First-principles data

Sc$_6$MgTe$_2$ in P-62m / r2SCAN / magnetic moment: 0.17 μB/atom